Computed values

We ran SCAN on Hf2Zr2C3N (R3m, #160) (uniaxial [0001] strain of +3%) and found that its density of states within about 0.2 eV of the Fermi level is 0.160 states/eV per atom.